DFT results

PBE+D3(BJ) run on CuI2O2Sr2 [I4/mmm, tetragonal], -2.4% uniaxial strain along [110] finished: volume = 22.5 Å³/atom
rVV10 run on Ge2Sc2Te5 [P-3m1, trigonal] finished: bulk modulus = 36 GPa
r2SCAN meta-GGA run on AlBaSi [P-6m2, hexagonal] finished: bulk modulus = 52 GPa
CHGNet 0.3.0 (machine-learned potential) run on ordered Sn0.5Ge0.5O2 [Cmmm, orthorhombic] (remark: without LO-TO splitting) finished: highest zone-center phonon = 734 cm-1
PET-OMAD-S (machine-learned potential) run on Ti2TaMoSi4 [Pmm2] finished: shear modulus (Hill average) = 60.31 GPa, Young's modulus (Hill average) = 161.2 GPa, Poisson's ratio (Hill average) = 0.337, longitudinal speed of sound in a polycrystal = 5.970 km/s, transverse speed of sound in a polycrystal = 2.964 km/s, elastic Debye temperature = 404.6 K
PBE+D3 run on In4Al3P3As4 [R3m] (remark: doubtful: it includes the strain energy of another functional's geometry) finished: formation energy = -0.35 eV/atom
SevenNet-0 (machine-learned potential) run on InLaSb [I41md, tetragonal] (remark: doubtful: it relaxed to a cell whose proportions differ from the given one's by over 8%) finished: formation energy = -0.63 eV/atom
Stillinger-Weber (force field) run on hexagonal cadmium sulphide, -2.4% biaxial strain in the (11-20) plane finished: energy relative to the unstrained cell = 12.24 meV/atom, mean in-plane stress, positive in tension = -3.361 GPa
DFT (PBEsol) run on rhombohedral Sb [R-3m], +0.75% biaxial strain in the (11-20) plane (remark: doubtful) finished: energy relative to the unstrained cell = 0.511 meV/atom
HSE06@PBE run on MoS2 (molybdenum disulphide), two-dimensional (2D) nanosheet finished: calculated smallest direct gap = 2.389 eV
DFT (PBEsol) run on Cu2NiSn [Amm2, orthorhombic], -2.4% uniaxial strain along [010] finished: longest distance from Cu to its first shell of neighbours = 2.842 Å, mean transverse strain = 0.825 %
GFN1-xTB (tight binding) run on Al2Ga2InP5 [R3m, rhombohedral] (remark: without LO-TO splitting) finished: highest zone-center phonon = 397 cm-1